First-principles data

With r2SCAN meta-GGA, we obtain for amorphous Ni54Si27Zr19 (remark: a learned potential made the glass; this method failed its lab check) a total thermal conductivity λ at T = 100 K of 1.67 W m⁻¹ K⁻¹, a total thermal conductivity λ at T = 150 K of 2.36 W m⁻¹ K⁻¹, a total thermal conductivity λ at T = 200 K of 3.00 W m⁻¹ K⁻¹, a total thermal conductivity λ at T = 250 K of 3.63 W m⁻¹ K⁻¹, a total thermal conductivity λ at T = 400 K of 5.53 W m⁻¹ K⁻¹ and a total thermal conductivity λ at T = 500 K of 6.81 W m⁻¹ K⁻¹.

With r2SCAN+rVV10, we obtain for amorphous Zr0.8La0.2O1.9 (remark: a learned potential made the glass) an optical dielectric constant of 4.61 and an ε_s of 25.2.